## reaction Ru(EtCp)(dmpd)* → Ru(CH3C(CH2)CHC(CH2)CH2)(EtCp)* + H* on Ru(10-15) precovered with 5.9 NH per nm², 1.69 nm² cell, dmpd: 2,4-dimethylpentadienyl
RPBE//rev-vdW-DF2 results
remark: the barrier may be far too high, as the path may not begin at the reactant's lowest pose; the layer rearranges into a higher form than its reference, and a lower one may exist; the search may have missed a lower arrangement of the layer
transition-state energy referenced to the vapour-phase reactant: 2.66 eV

## loss of one H atom from adsorbed N2H4 to the Mo(321) surface, leaving NH2NH* and H*, at a NH precoverage of 12.6 per nm², slab area 1.11 × 10⁻¹⁴ cm² per cell
RPBE//rev-vdW-DF2 results
remark: any barrier to entering the layer is left out
transition-state energy referenced to the vapour-phase reactant: 0.39 eV

## reaction Rh(EtCp)(cod)* → Rh(cyclo[CH2CH2CHCHCH2CHCHCH])(EtCp)* + H* on Rh(211) precovered with 7.9 NH per nm², 1.78 nm² cell, cod: 1,5-cyclooctadiene
rev-vdW-DF2 results
remark: this method missed its lab check on clean surfaces' barriers; any barrier to entering the layer is left out
transition-state energy referenced to the vapour-phase reactant: 0.06 eV

## reaction Ir(EtCp)(cod)* → Ir(cyclo[C(CHCH3)CHCHCHCH])(cod)* + H* on Ir(211) precovered with 7.7 NH per nm², 1.82 nm² cell, cod: 1,5-cyclooctadiene
RPBE//rev-vdW-DF2 results
transition-state energy referenced to the vapour-phase reactant: 2.19 eV